Simulation summary

Co(tmeda)Cl adsorbed on Co/Si-terminated CoSi(100), tmeda: tetramethylethylenediamine | rev-vdW-DF2 | cobalt–nitrogen bond length in the adsorbate: 2.13 Å | cobalt–chlorine bond length in the adsorbate: 2.24 Å
Co(CH₃NC(CH₂)NCH₃) adsorbate on CoSi₂(111) with Si termination | rev-vdW-DF2 | cobalt–nitrogen bond length in the adsorbate: 2.16 Å